Computed values

r2SCAN on HSE06 geometries run on baddeleyite (ZrO2), substitutional lanthanum impurity at the zirconium site paired with a substitutional yttrium impurity at the zirconium site, charge -1, spin 1/2, about C1 symmetry (remark: this charge is never the stable one) finished: spin population summed over all La atoms = 0.03 electrons, spin population summed over all O atoms = 0.99 electrons, spin population summed over all Y atoms = -0.01 electrons, spin population summed over all Zr atoms = -0.02 electrons